Calculated properties

- La2GaGe (P21/m): r2SCAN meta-GGA magnetic moment 0.00 μB/atom
- Sc3ZnAl3 (Imm2): r2SCAN meta-GGA magnetic moment 0.13 μB/atom
- HfTa4Fe5 (P4/mmm): r2SCAN meta-GGA magnetic moment 0.41 μB/atom
- ThNp3S4 (Cmmm): r2SCAN meta-GGA magnetic moment 0.51 μB/atom
- Hf3Mn2Zn (P4/mmm): r2SCAN meta-GGA magnetic moment 0.61 μB/atom
- Ba5In2Sn (I4/mcm): r2SCAN meta-GGA magnetic moment 0.21 μB/atom
- BaGd2CrO5 (Immm): r2SCAN+U magnetic moment 1.32 μB/atom
- ScGaCr2O6 (R3): r2SCAN+U magnetic moment 0.60 μB/atom
- SrRhIrO6 (P312): r2SCAN meta-GGA magnetic moment 0.00 μB/atom
- CoMoO3(SeO3)·H2O (P-1): r2SCAN+U magnetic moment 0.00 μB/atom
- NiCoCrO4 (P41): r2SCAN+U magnetic moment 0.14 μB/atom
- Ca2MgNi9 (R-3m): r2SCAN meta-GGA magnetic moment 0.29 μB/atom